formula, system, functional, electron affinity (EA) [eV]
stibnite antimony trisulfide, "(201)-oriented surface, terminated by half a plane of S over S (out of SbS), Sb (out of SbS), Sb and S, from the bulk band edges", HSE06, 4.26